{"compound": "Hf_In with added H near the a-HfO2/a-In2O3 interface", "system": "3.0 Å into the a-In2O3 from interface 1", "method": "TASK", "remark": "one site in one model; a metastable level in HSE06; the glass itself may hold the carrier; includes a wider rearrangement of the stack; the same calculation in HSE06 missed its lab check", "defect level (+4/+3) above EV of a-In2O3 [eV]": 1.20}
{"compound": "bare monoclinic ZrO2(-111)", "system": "Cl atom (bonded to 2 Zr of the surface) of reacted Si2Cl6 (split into Cl4Si2 (on O and Zr) and 2 × Cl (on Zr)), coverage 0.75 per nm²", "method": "HSE06 ΔSCF on r2SCAN+rVV10 geometries", "remark": "not checked against measurements; other products may be lower", "chemical shift ΔEb of the chlorine 2p3/2 binding energy relative to chlorine bonded to silicon in Si2Cl6 vapour [eV]": -3.18}
{"compound": "hydrogen interstitial (H_i) in amorphous In-Ga oxide with In:Ga = 3:1", "system": "q = +1, O–H group with O–In = 2.23, 2.25, 2.36 Å and H···O = 1.84 Å to the next O", "method": "r2SCAN meta-GGA", "remark": "a learned potential made the glass; this method's wavenumbers just missed their lab check", "harmonic O-H stretching frequency [cm-1]": 3244, "oxygen–hydrogen bond length [Å]": 0.989, "Bader atomic charge of H [e]": 0.60}
{"compound": "amorphous HfO2 with 6.7 OH per nm²", "system": "reaction [C2H5O]* + Hf(NMe2)4 → NMe2* + [C2H5O]Hf(NMe2)3 (Hf(NMe2)4 = tetrakis(dimethylamido)hafnium) at a full inhibitor layer of ethanol (bound by EtOH + OH* → C2H5O* + H2O; 5.9 per nm²), less one molecule per cell,, 1.19 nm² cell, gas at 10 Pa", "method": "transition-state theory on optB88-vdW//r2SCAN+rVV10", "remark": "not checked against measurements; a higher saddle may lie on the way; an unconfirmed saddle; one patch of a glass that a learned potential made; with estimated vibrations", "log10(k/s⁻¹) from the adsorbed state at 250 °C": -15.5}
{"compound": "amorphous InGaZnO4 (cooled at 270 K/ps)", "system": "O atom (bonded to 1 In, 1 Ga and 1 Zn at 1.86 to 2.08 Å), defect-free, quenched sample 5", "method": "r2SCAN with semicore states", "remark": "such values missed their lab check; a learned potential made the glass", "¹⁷O quadrupolar coupling constant C_Q [MHz]": 2.92}
{"compound": "gas-phase TS for protolytic formation of Rh(NH2NH)F5 from RhF6 and N2H4 with release of HF", "system": "quartet path", "method": "ωB97X-D3(BJ)", "absolute value of the imaginary frequency [cm-1]": 204, "net charge of the first reactant fragment from Hirshfeld population analysis [e]": -0.42, "Nα − Nβ on the first reactant fragment": 2.11}
{"compound": "amorphous Si3N4 with 4.3 NH2 and 4.3 NH per nm²", "system": "bis(acetylacetonato)dioxomolybdenum adsorbed on a full inhibitor layer of acetylacetone (enol) (bound by Hacac + NH2* → C5H7O2* + NH3; 3.4 per nm²), 1.16 nm² cell", "method": "transition-state theory on optB88-vdW//r2SCAN+rVV10", "remark": "not checked against measurements; crowded by its periodic images; one patch of a glass that a learned potential made; the slab has a lower form; with estimated vibrations", "Arrhenius activation energy Ea,des for desorption of the intact molecule, T = 250 °C [eV]": 1.22, "log10 of the molecular desorption rate constant in s⁻¹ at 150 °C": 4.0, "log10 of the molecular desorption rate constant in s⁻¹ at 250 °C": 6.8, "log10 of the molecular desorption rate constant in s⁻¹ at 350 °C": 8.7}
{"compound": "HCOOH adsorbed on the Mo (321) facet", "method": "r2SCAN+rVV10//rev-vdW-DF2", "remark": "the same calculation in rev-vdW-DF2 missed its lab check", "adsorption energy E_ads (negative = bound) [eV]": -2.05, "ΔE_form with H2O, CH4 and H2 gases as the energy reference [eV]": 0.20}
{"compound": "gas-phase oxidative addition of SiH4 to RhCl3 to form RhH(SiH3)Cl3", "method": "ωB97X-D3(BJ)", "remark": "a ground state's spin is unsure", "Hirshfeld charge of Rh in the first reactant [e]": 0.47}
{"compound": "C", "space_group": "Fd-3m", "system": "B on C's site, charge -1, no free-carrier scattering, 1e20 defects/cm³", "method": "HSE06 (partly with r2SCAN force constants) + T-matrix and Boltzmann transport", "remark": "the same calculation in r2SCAN missed its lab check on dopants that give free carriers", "lattice thermal conductivity reduction at 300 K [%]": 12, "defect contribution to the thermal resistivity at 300 K [m K/kW]": 0.054}
{"compound": "hydrogenated amorphous SiCN with 21 atomic percent hydrogen (simulated as Si46N32C26H28)", "system": "reaction Si-N + H2O → Si-OH + H-N of one molecule with one Si-N bond, one reaction site chosen for its low-lying saddle point, scissile bond 1.84 Å, target Si with a first shell of 1 N and 3 C, leaving N shared by 3 Si at 84° and 132° to the scissile bond", "method": "transition-state theory on r2SCAN+rVV10", "remark": "not checked against measurements; the glass is a bond-switching model; this glass's gap and easiest reactions may be those of defects; no tunnelling or back reaction", "log10 of the first-order rate constant in s⁻¹ at 400 °C for a molecule adjacent to the bond": 8.6, "log10 of the reaction rate per bond in s⁻¹ at 400 °C, in equilibrium with the gas at 1 bar": 4.6, "log10 of the first-order rate constant in s⁻¹ at 900 °C for a molecule adjacent to the bond": 9.7, "log10 of the reaction rate per bond in s⁻¹ at 900 °C, in equilibrium with the gas at 1 bar": 4.7}
{"compound": "loss of one F atom from adsorbed PF3 to the surface, forming PF2* and F*, on Si-terminated MoSi2(112) in the tetragonal phase", "method": "optB88-vdW//rev-vdW-DF2", "remark": "the same calculation in rev-vdW-DF2 missed its lab check", "activation energy from the adsorbed reactant [eV]": 0.05, "transition-state energy relative to the gas-phase reactant [eV]": -0.33}
{"compound": "Ta3O8", "space_group": "Pmma", "method": "optB88-vdW//rev-vdW-DF2", "remark": "not checked against measurements; open d shells are described poorly without a U", "E_form [eV atom⁻¹]": -2.88}
{"compound": "amorphous ternary oxide containing indium and gallium in a mole ratio of 1 to 5", "system": "Ga atom (with a share of the trapped electrons; neighbours O at 1.85, 1.86 and 1.87 Å; nearest metal In at 2.48 Å; 4.38 Å from the defect) at interstitial H (charge -1; as a hydroxyl; nearest metals Ga at 2.3 Å, Ga at 2.4 Å, In at 2.6 Å, Ga at 2.8 Å and Ga at 3.0 Å)", "method": "LAK ΔSCF on r2SCAN geometries", "remark": "not checked against measurements; a learned potential made the glass; metals trap two of the electrons, and in HSE06 such forms are almost never as stable as charge +1; without the cell's charged background, about 0.2 eV higher per unit of positive charge", "XPS chemical shift ΔEb of the Ga 2p level relative to its mean in the defect-free film [eV]": -0.74}
{"compound": "an O vacancy in amorphous In-Zn oxide (In:Zn = 5:1)", "system": "174-atom sample no. 2", "method": "HISS", "remark": "a learned potential made the glass; not checked against measurements", "activation energy for long-range migration out of the deepest trap site, charge +2 [eV]": 0.88}
{"compound": "Nb + Hf system (two neutral atoms in free space)", "system": "pair potential normalized to the Coulomb repulsion of the bare nuclei, lowest electronic state obtained", "method": "scalar-relativistic r2SCAN", "remark": "not checked against measurements", "screening function at an interatomic distance of 0.35 Å": 0.0816, "screening function at an interatomic distance of 0.4 Å": 0.0639, "screening function at an interatomic distance of 0.45 Å": 0.0505, "screening function at an interatomic distance of 0.5 Å": 0.0396, "screening function at an interatomic distance of 0.6 Å": 0.0248, "screening function at an interatomic distance of 0.7 Å": 0.0164}
{"compound": "bare W(110)", "system": "full inhibitor layer of (dimethylamino)dimethyl(octyl)silane (bound by SiMe2(nOct)(NMe2) → SiC11H26N* + CH3*), 1.48 nm² cell, 1.3 molecules per nm²", "method": "r2SCAN+rVV10", "remark": "this form may be reached only by further steps", "mean Si-W bond length to the surface [Å]": 2.74, "mean N-W bond length to the surface [Å]": 2.27, "mean Bader charge of the largest adsorbed fragment of a molecule [e]": -0.45, "change in the cell's dipole moment from the uninhibited surface (positive if its positive end points outward) [e Å]": 1.45}
{"compound": "amorphous ternary oxide containing indium and gallium in a mole ratio of 1 to 1", "system": "O atom (bonded to 2 In and 1 Ga; 2.93 Å from the defect) at an O vacancy holding one H (charge -1; as H on metal; the missing O was bonded to 1 In and 2 Ga; nearest metals Ga at 1.9 Å, Ga at 2.0 Å, In at 2.2 Å, In at 3.1 Å and Ga at 3.2 Å)", "method": "HSE06 on r2SCAN geometries", "remark": "such values missed their lab check; a learned potential made the glass; it may ionize in a larger cell; metals trap two of the electrons, and in HSE06 such forms are almost never as stable as charge +1; the sign means little, as η is near 1", "¹⁷O quadrupolar coupling constant C_Q [MHz]": 6.05}
{"compound": "CH3CHNHCH3* dissociation to CH3CNHCH3* + H* on Ni-terminated δ-Ni2Si(100) (cell axes ordered b < a < c)", "method": "rev-vdW-DF2", "remark": "not checked against measurements", "ΔrE for separately adsorbed species [eV]": 0.31}
{"compound": "the Σ5 (210)[001] symmetric tilt grain boundary in fcc Au", "method": "PBEsol + Landauer transport", "remark": "the same calculation in r2SCAN missed its lab check", "areal resistance [fΩ m²]": 0.280, "average electron reflection coefficient [%]": 20.0, "Landauer G/A [×10¹⁵ S/m²]": 0.7153}
{"compound": "the aqueous conversion of [In(NH3)3(H2O)3]³⁺ (octahedral, singlet) to [In(NH3)3(H2O)4]³⁺ (pentagonal bipyramidal, singlet)", "system": "balanced by liquid water", "method": "ωB97M-V/SMD//B3LYP-D4 with 12 explicit outer waters and a learned potential's vibrations", "remark": "not checked against measurements; unsure by about 10 kJ/mol", "standard-state Gibbs free energy change (25 °C) [kJ mol⁻¹]": 3.0}
{"compound": "low quartz (silicon(IV) oxide)", "system": "C atom occupying an O lattice site complexed with a F interstitial, charge +1, C1 symmetry, local vibrational mode: the highest of 2, mainly a stretch of F-C", "method": "r2SCAN meta-GGA", "remark": "its lab check passed, but had no case like this", "harmonic isotope shift ν(¹³C) − ν(¹²C) for substitution of the defect C atom [cm-1]": -31.7}
{"compound": "gas-phase reaction Ta(iBu)Cl4 → TaCl4 + iBu", "method": "a collision-limit estimate on r2SCAN-D4//PBE0-D3(BJ)", "remark": "not checked against measurements", "log10 of the upper-bound first-order rate constant (s⁻¹) in the high-pressure limit at 200 °C": -2.4, "log10 of the upper-bound first-order rate constant (s⁻¹) in the high-pressure limit at 300 °C": 1.5, "log10 of the upper-bound first-order rate constant (s⁻¹) in the high-pressure limit at 400 °C": 4.3}
{"compound": "an O vacancy with added H near the interface of amorphous Al2O3 on amorphous InGa3Zn2O8", "system": "2.6 Å into the amorphous InGa3Zn2O8 from interface 1", "method": "HSE06 hybrid DFT", "remark": "one site in one model; shallow levels aren't counted; the passivant doesn't stay bonded at the defect; includes a wider rearrangement of the stack", "thermodynamically stable charge state with EF at the valence band maximum of amorphous InGa3Zn2O8 [e]": 3, "stable charge state with the Fermi level at the conduction band minimum of a-InGa3Zn2O8 [e]": 1}
{"compound": "gaseous SiFClI", "system": "name: chlorofluoroiodosilyl radical", "method": "ωB97X-D3(BJ)", "Hirshfeld spin population ρ_spin(Cl)": 0.11, "Hirshfeld spin population ρ_spin(I)": 0.19}
{"compound": "solid-to-gas transition of Al2(NiPr2)2H4", "system": "molecular crystal in the C2/c structure, primitive cell of 2 formula units", "method": "rev-vdW-DF2", "remark": "this method missed its lab check on differences between like compounds", "ΔZPE of sublimation [kJ mol⁻¹]": -2.3}
{"compound": "gaseous RhBr(CO)2", "system": "name: bromodicarbonylrhodium", "method": "ωB97M-V without VV10//ωB97X-D3(BJ)", "remark": "not checked against measurements", "average static electronic dipole polarizability [Å3]": 13.1}
{"compound": "trigonal ditantalum carbide (Ta2C)", "space_group": "P-3m1, No. 164", "system": "Cu in solid solution, chemical-potential range limited by precipitation of the pure elements or by vacancies forming spontaneously, without other compounds as competing phases", "method": "optB86b-vdW on r2SCAN geometries", "remark": "not checked against measurements", "Q_int (equilibrium, Ta-rich, from the most stable site) [eV]": 3.89, "Q_int (equilibrium, C-rich, from the most stable site) [eV]": 4.89}
{"compound": "CH3NCH(a) → CH2NCH(a) + H(a) on the (110) face of CsCl-prototype RuSi terminated by both Ru and Si", "method": "r2SCAN+rVV10//rev-vdW-DF2", "remark": "not checked against measurements", "ΔrE for separately adsorbed species [eV]": 0.64}
{"compound": "the gas-phase dissociation GeHMe2Cl → GeMe2Cl + H", "method": "CCSD(T)//ωB97X-D3(BJ)", "remark": "not checked against measurements", "bond dissociation energy at 0 K [eV]": 3.59}
{"compound": "H interstitial in amorphous In-Ga-Zn-O (In:Ga:Zn = 1:3:6)", "system": "+1 charge, hydroxyl H on an O linked to Zn at 2.01, 2.01 Å and Ga at 2.03 Å, next O at 1.65 Å from H", "method": "r2SCAN meta-GGA", "remark": "a learned potential made the glass; this method's wavenumbers just missed their lab check", "harmonic O-H stretching frequency [cm-1]": 3087, "oxygen–hydrogen bond length [Å]": 0.996, "Bader atomic charge of H [e]": 0.62}
{"compound": "the gas-phase reaction AlH2(CH3CH(CH3)O) → AlH2(CH3) + CH3CHO", "method": "RPBE//PBE0-D3(BJ)", "remark": "the same calculation in ωB97M-V missed its lab check on main-group barriers", "activation enthalpy ΔH‡ at 298 K, one step [kJ mol⁻¹]": 134.1}